First-principles data

F2MoO3V in Cmcm, no. 63
functional: PBE+U
maximum site-projected spin moment: 2.590 μ_B

AuBiSn2 in P-3m1
functional: PBEsol
density of electronic states g(E) within roughly 0.2 eV on either side of the Fermi level: 0.465 states/eV per atom
average vF: 9.435 10⁵ m/s